DFT results

r²SCAN+rVV10 predicts that magnesium indium selenide (space group P-42m, tetragonal) has an enthalpy of formation of -0.91 eV per atom.